{"compound": "TiTaAuC", "space_group": "No. 160", "method": "r2SCAN meta-GGA", "a [Å]": 3.109, "unit-cell parameter c [Å]": 20.53, "ρ_calc [g/cc]": 12.69, "mean nearest-neighbour distance [Å]": 2.321}